Computed values

| crystal | system | functional | remark | result |
|---|---|---|---|---|
| amorphous In-Zn oxide (In:Zn = 1:1) | O atom (bonded to 2 In and 2 Zn at 1.98 to 2.12 Å), defect-free, quenched sample 5 | r2SCAN meta-GGA | such values missed their lab check; a learned potential made the glass | ¹⁷O NMR quadrupolar coupling parameter C_Q 3.34 MHz; EFG asymmetry parameter η 0.16 |
| amorphous In-Ga-Zn oxide (In:Ga:Zn = 2:3:1) | O atom (bonded to 3 Ga; 1.86 Å from the defect) at an O vacancy holding two H (charge +2; as one H on metal and a hydroxyl; the missing O was bonded to 1 In and 2 Ga; nearest metals Ga at 1.9 Å, In at 1.9 Å, Ga at 3.1 Å, Ga at 3.2 Å and Ga at 3.6 Å) | LAK on r²SCAN geometries | such values missed their lab check; a learned potential made the glass; includes a lasting rearrangement of the glass; the sign means little, as η is near 1 | ¹⁷O NMR quadrupolar coupling parameter C_Q 2.61 MHz |
| amorphous In-Ga-Zn oxide (In:Ga:Zn = 3:1:1) | O atom (bonded to 2 In and 2 Ga; to 1 In and 3 Ga without the defect; 2.64 Å from the defect) at an O vacancy holding two H (charge 0; as two H on metals; the missing O was bonded to 1 In and 2 Ga; nearest metals Ga at 2.0 Å, Ga at 2.2 Å, In at 2.7 Å, In at 3.4 Å and In at 3.6 Å) | LAK on r²SCAN geometries | such values missed their lab check; a learned potential made the glass | ¹⁷O NMR quadrupolar coupling parameter C_Q 2.59 MHz |
| amorphous oxide of In and Zn in the atomic ratio 5:1 | O atom (bonded to 4 In; to 3 In without the defect; 2.63 Å from the defect) at an O vacancy holding two H (charge 0; as two H on metals; the missing O was bonded to 3 In; nearest metals In at 2.0 Å, In at 2.1 Å, In at 2.2 Å, In at 3.3 Å and Zn at 3.3 Å) | r2SCAN meta-GGA | such values missed their lab check; a learned potential made the glass | ¹⁷O NMR quadrupolar coupling parameter C_Q 2.38 MHz; EFG asymmetry parameter η 0.16 |
| amorphous multicomponent oxide with In, Ga and Zn cations in a mole ratio of 2:1:3 | O atom (bonded to 1 In, 1 Ga and 1 Zn at 1.84 to 2.08 Å), melt-quench model no. 5, without defects | HSE06 on r²SCAN geometries | such values missed their lab check; a learned potential made the glass | ¹⁷O NMR quadrupolar coupling parameter C_Q 5.10 MHz |
| amorphous multicomponent oxide with In, Ga and Zn cations in a mole ratio of 4:1:1 | O atom (bonded to 3 In and 1 Ga; 3.29 Å from the defect) at an O vacancy holding one H (charge +1; as H on metal; the missing O was bonded to 2 In, 1 Ga and 1 Zn; nearest metals Ga at 1.9 Å, In at 2.3 Å, Zn at 2.5 Å, In at 2.7 Å and In at 3.9 Å) | HSE06 on r²SCAN geometries | such values missed their lab check; a learned potential made the glass | ¹⁷O NMR quadrupolar coupling parameter C_Q 2.91 MHz |
| amorphous Ga2O3 | O atom (bonded to 3 Ga at 1.85 to 1.88 Å) (the lower in coupling of 2 such), defect-free, quenched sample 8 | r2SCAN meta-GGA | such values missed their lab check; a learned potential made the glass | ¹⁷O NMR quadrupolar coupling parameter C_Q 4.89 MHz; EFG asymmetry parameter η 0.10 |
| amorphous oxide of Ga and Zn in the atomic ratio 1:1 | O atom (bonded to 1 Ga and 3 Zn at 1.89 to 2.02 Å), melt-quench model no. 8, without defects | HSE06 on r²SCAN geometries | such values missed their lab check; a learned potential made the glass | ¹⁷O NMR quadrupolar coupling parameter C_Q -2.69 MHz |
| amorphous InGaZnO4 of low density (5.24 g/cm³) | O atom (bonded to 2 In and 1 Ga; 3.83 Å from the defect) at interstitial H (charge +1; as a hydroxyl; nearest metals Zn at 2.4 Å, Zn at 2.4 Å, Zn at 2.7 Å, In at 2.8 Å and Ga at 2.9 Å) | HSE06 on r²SCAN geometries | such values missed their lab check; a learned potential made the glass; includes a lasting rearrangement of the glass | ¹⁷O NMR quadrupolar coupling parameter C_Q 4.65 MHz |
| amorphous In-Ga oxide (In:Ga = 1:2) | O atom (bonded to 3 Ga; to 1 In and 2 Ga without the defect; 3.17 Å from the defect) at an O vacancy (charge 0; the missing O was bonded to 3 Ga; nearest metals Ga at 1.4 Å, Ga at 1.6 Å, Ga at 2.3 Å, In at 3.2 Å and In at 3.7 Å) | LAK on r²SCAN geometries | such values missed their lab check; a learned potential made the glass; includes a lasting rearrangement of the glass | ¹⁷O NMR quadrupolar coupling parameter C_Q 4.26 MHz |
| amorphous multicomponent oxide with In, Ga and Zn cations in a mole ratio of 1:4:1 | O atom (bonded to 1 In and 2 Ga; 3.40 Å from the defect) at an O vacancy holding one H (charge +1; as H on metal; the missing O was bonded to 2 Ga and 1 Zn; nearest metals Zn at 1.6 Å, Ga at 1.7 Å, Ga at 3.1 Å, Ga at 3.1 Å and Ga at 3.3 Å) | HSE06 on r²SCAN geometries | such values missed their lab check; a learned potential made the glass | ¹⁷O NMR quadrupolar coupling parameter C_Q 3.84 MHz |
| glassy In2O3 | O atom (bonded to 4 In; 2.63 Å from the defect) at interstitial H (charge -1; as a hydroxyl; nearest metals In at 2.5 Å, In at 2.6 Å, In at 2.8 Å, In at 2.9 Å and In at 3.3 Å) | LAK on r²SCAN geometries | such values missed their lab check; a learned potential made the glass; it may ionize in a larger cell; metals trap two of the electrons, and in HSE06 such forms are almost never as stable as charge +1 | ¹⁷O NMR quadrupolar coupling parameter C_Q 3.87 MHz |